First-principles data

We ran MACE-MPA-0 (machine-learned potential) on cubic PdPtIn2 (space group Fm-3m) and found that its formation energy is -0.46 eV atom⁻¹. When WTi3N4 (space group Pmm2) is calculated with mBEEF (remark: doubtful: it includes the strain energy of another functional's geometry), the formation energy is -1.30 eV atom⁻¹. When monoclinic HfZrTiS6 (space group Cm) is calculated with LDA (remark: doubtful: it includes the strain energy of another functional's geometry), the formation energy is -1.60 eV atom⁻¹. We ran MS-PBEl on tetragonal BaAg2GaGe (space group I-4m2) and found that its formation energy is -0.28 eV atom⁻¹. When tetragonal MoAu6Zn (space group P4/mmm) is calculated with LDA (remark: doubtful: it includes the strain energy of another functional's geometry), the formation energy is 0.22 eV atom⁻¹. We ran HSE06 on tetragonal Na6S2Se (space group I4/mmm) and found that its formation energy is -1.17 eV atom⁻¹. We ran HSE06 on TiV2C2 (space group Immm) and found that its formation energy is -0.81 eV atom⁻¹. When triclinic Lu4Se5S (space group P-1) is calculated with PBEsol, the formation energy is -1.82 eV atom⁻¹. When monoclinic La6As3PSe2 (space group C2) is calculated with SevenNet-0 (machine-learned potential), the formation energy is -1.78 eV atom⁻¹. When orthorhombic ZrTi7N4 (space group Imm2) is calculated with PBEsol, the formation energy is -1.43 eV atom⁻¹. When trigonal Ta2RuV2N5 (space group P3m1) is calculated with r2SCAN, the formation energy is -0.84 eV atom⁻¹. When In2Au3Sb5 (space group R3m) is calculated with HSE06, the formation energy is 0.09 eV atom⁻¹. When orthorhombic tantalum pentoxide (space group Cmmm) (input structure in space group P2/m) is calculated with SevenNet-0+D3(BJ) (machine-learned potential), the formation energy is -2.87 eV atom⁻¹. As measured, Ta2O5 (β) has a formation enthalpy of -489 kcal/mol (powder, 298.15 K, combustion bomb calorimetry). We ran PBEsol on hexagonal YRuAl (space group P-62m) and found that its formation energy is -0.52 eV atom⁻¹. When monoclinic SrCaPbSnO6 (space group Pc) is calculated with HSE06, the formation energy is -1.99 eV atom⁻¹. We ran MACE-MPA-0 (machine-learned potential) on tetragonal Sc2Te (space group P4/nmm) and found that its formation energy is -0.72 eV atom⁻¹. When tetragonal Cu2MnGeS4 (space group I-4) is calculated with r2SCAN, the formation energy is -0.62 eV atom⁻¹. We ran r2SCAN on tetragonal LaRh2B2O (space group I4/mmm) and found that its formation energy is -1.29 eV atom⁻¹. When orthorhombic Ga4NP2As (space group Amm2) is calculated with HSE06 (remark: doubtful: it includes the strain energy of another functional's geometry), the formation energy is -0.29 eV atom⁻¹. We ran AM05 on tetragonal Mn2AlSi (space group I4mm) (remark: doubtful: it includes the strain energy of another functional's geometry) and found that its formation energy is -0.33 eV atom⁻¹. When rhombohedral MgHgS2 (space group R3m) is calculated with r2SCAN+rVV10, the formation energy is -0.95 eV atom⁻¹. When tetragonal Y4AgZn (space group P4/mmm) is calculated with HSE06 (remark: doubtful: it includes the strain energy of another functional's geometry), the formation energy is -0.23 eV atom⁻¹. We ran PET-OMat-S (machine-learned potential) on BaY (space group P-3m1) and found that its formation energy is 0.18 eV atom⁻¹. We ran PBEsol on rhombohedral NaPSe2 (space group R3m) and found that its formation energy is -0.39 eV atom⁻¹. When tetragonal Ba2Ca2Sb2O (space group I4/mmm) is calculated with PBEsol, the formation energy is -1.70 eV atom⁻¹. When pyrite-type GeN2 (space group Pa-3) is calculated with optB88-vdW, the formation energy is -0.05 eV atom⁻¹. When tetragonal LiBaOH (space group P4/nmm) is calculated with revTPSS (remark: doubtful: it includes the strain energy of another functional's geometry), the formation energy is -1.60 eV atom⁻¹. We ran r2SCAN on ZrIrAgAl (space group F-43m) and found that its formation energy is -0.57 eV atom⁻¹. We ran HSE06+D3(BJ) on HfZr3SeTe7 (space group Pm) and found that its formation energy is -1.10 eV atom⁻¹. We ran HSE06 on tetragonal HfRuPdGa (space group I-4m2) and found that its formation energy is -0.83 eV atom⁻¹. We ran HSE06 on trigonal InGaBi2 (space group P3m1) (remark: doubtful: it includes the strain energy of another functional's geometry) and found that its formation energy is -0.04 eV atom⁻¹. We ran SevenNet-l3i5 (machine-learned potential) on tetragonal CuAg2SnTe4 (space group I-42m) and found that its formation energy is -0.13 eV atom⁻¹.